Computed values

We ran HSE06 on cesium octafluororhenate(VII) (CsReF8) in P4/nmm, No. 129 and found that its calculated band gap is 3.70 eV.

We ran r2SCAN+rVV10 on ScSb3S6 in P2_1/m, No. 11 and found that its distance to the next valence band is 0.37 eV.

We ran r2SCAN on PdSr2F6 in Cmce, No. 64 and found that its electron mass (along c) is 37 m_e and its electron mass (along b) is 38 m_e.

When Ba4Au3S in Pm is calculated with r2SCAN, the plasma frequency is 1.79 eV, the rms Fermi velocity is 3.69 ×10⁵ m/s, the resistivity times mean free path is 59.7 ×10⁻¹⁶ Ω m², the lowest plasma frequency is 1.06 eV, the highest plasma frequency is 2.32 eV and the resistivity times mean free path along best axis is 33.4 ×10⁻¹⁶ Ω m².

When In7CsS9 in Pmmn, No. 59 is calculated with r2SCAN+rVV10, the electron density of states mass is 0.55 m_e, the effective density of conduction states at 300 K is 1e+19 per cm³, the distance to the next conduction band is 0.05 eV, the hole mass is 2.6 m_e, the hole density of states mass is 3.6 m_e and the effective density of valence states at 300 K is 1.7e+20 per cm³.

We ran r2SCAN+rVV10 on Bi2Pb6Se2S7 in R-3m, No. 166 and found that its energy above hull is 4 meV/atom, its cohesive energy is 3.58 eV/atom, its density is 7.46 g/cm³ and its formation energy with spin-orbit coupling is -0.489 eV/atom.

We ran r2SCAN on HfCu2Au in Pmmn and found that its plasma frequency is 4.16 eV, its rms Fermi velocity is 4.54 ×10⁵ m/s, its resistivity times mean free path is 14.0 ×10⁻¹⁶ Ω m², its lowest plasma frequency is 3.58 eV, its highest plasma frequency is 4.72 eV and its resistivity times mean free path along best axis is 10.8 ×10⁻¹⁶ Ω m².

When AlMnTi2 in P4/mmm, No. 123 is calculated with r2SCAN, the states at the Fermi level is 0.32 per eV per atom.